At the PET-OMat-S (machine-learned potential) level, monoclinic Ca₃NiCu (P2₁/m, no. 11) shows an elastic Debye temperature θD of 249.7 K.
At the PET-MAD-S 1.6 (machine-learned potential) level, trigonal Fr₄K₂I₃Cl₃ (P-3m1, no. 164) shows an elastic Debye temperature θD of 105.5 K.
At the r²SCAN level, orthorhombic W₃Mo₃Al₂ (Pmm2, no. 25) shows an elastic Debye temperature θD of 455.8 K.
At the r²SCAN level, monoclinic VGe₂O₆ (C2/c, no. 15) shows an elastic Debye temperature θD of 497.9 K.
At the r²SCAN level, monoclinic YScSe₂ (Cm, no. 8) shows an elastic Debye temperature θD of 358.3 K.
According to PET-MAD-S 1.6 (machine-learned potential), Fr5BrClI3 (Cm) has an elastic Debye temperature θD of 78.38 K.
According to r²SCAN, monoclinic Ag₂In₂SeTe₃ (C2, no. 5) has an elastic Debye temperature θD of 164.0 K.
At the r²SCAN level, tetragonal Y₄InSe₂S (I4/mmm, no. 139) shows an elastic Debye temperature θD of 322.0 K.